Computed values

HSE06 hybrid DFT gives hafnium on the silicon site near the interface of o-Hf0.5Zr0.5O2(100) on a-SiO2 (within a-SiO2, 1.2 Å beyond interface 2, first shell of 4 O) (remark: one site in one model; its rebonding leaves an atom further out short of a bond; this method missed its lab check) an isotropic O-17 hyperfine coupling of the atom with the most spin (charge state +1) of -59.3 MHz.